Computed values

HISS gives an As substitutional on Al in alpha-Al2O3 (space group R-3c) (net magnetization 1 μB (q = -3), 0 μB (q = -4), metastable geometry for q = -4) (remark: one charge is never the lowest (negative U); an unsure charge correction; such values missed their lab check) a PL FWHM (0 K, hole capture, initial charge -4) of 0.71 eV.
r2SCAN gives a Ta substitutional on Hf paired with interstitial H in monoclinic HfO2 (spin-polarized, total moment 0 μB at charge state 0 and 1 μB at charge state -1) (remark: the host also self-traps holes; such values missed their lab check) a PL FWHM (0 K, hole capture, initial charge -1) of 0.50 eV.
DD-r2SCAN gives a Cd substitutional on Ga paired with the Ga vacancy in GaN (spin-polarized, total moment 2 μB at charge state -2 and 1 μB at charge state -3) (remark: the pair isn't bound at some charges; such values missed their lab check) a FWHM at 0 K of the luminescence from electron capture by a centre of charge -2 of 0.43 eV and a PL FWHM (0 K, hole capture, initial charge -3) of 0.37 eV.
r2SCAN predicts that a Sc substitutional on Si paired with the Si vacancy in 4H-SiC (space group P63mc) (kk configuration on Si sites, total magnetic moment 1 μ_B for q = 0 and 2 μ_B for q = -1) (remark: the same atoms are lower as another defect; the spin is unsure; may be a broken-symmetry spin state; such values missed their lab check) has a FWHM at 0 K of the luminescence from electron capture by a centre of charge 0 of 0.34 eV.
DD-r2SCAN gives interstitial C in m-ZrO2 (net magnetization 1 μB (q = -1), 0 μB (q = -2), metastable geometry for q = -1) (remark: one charge is never the lowest (negative U); such values missed their lab check) a FWHM at 0 K of the luminescence from electron capture by a centre of charge -1 of 0.54 eV.
HISS predicts that a Si-on-N antisite defect paired with interstitial H in beta-Si3N4 (N site with 3 Si ligands, mean bond length 1.74 Å, net spin moment 0 μB when the charge is +2 and 1 μB when it is +1, metastable geometry at charge +2) (remark: one charge is never the lowest (negative U); the pair isn't bound at some charges; such values missed their lab check) has a FWHM at 0 K of the luminescence from electron capture by a centre of charge +2 of 0.68 eV.
HISS predicts that an Au substitutional paired with a Ga substitutional in Si (spin-polarized, total moment 1 μB at charge state +1 and 2 μB at charge state 0) (remark: the spin is unsure; such values missed their lab check) has a FWHM at 0 K of the luminescence from electron capture by a centre of charge +1 of 0.10 eV.
DD-r2SCAN gives interstitial H in rutile TiO2 (spin-polarized, total moment 0 μB at charge state +1 and 1 μB at charge state 0) (remark: depends on the cell's size; the host also self-traps holes; such values missed their lab check) a PL FWHM (0 K, hole capture, initial charge 0) of 0.50 eV.
r2SCAN predicts that a B substitutional on Al paired with the N vacancy in AlN (spin-polarized, total moment 0 μB at charge state +3 and 1 μB at charge state +2) (remark: such values missed their lab check) has a FWHM at 0 K of the luminescence from electron capture by a centre of charge +3 of 0.54 eV.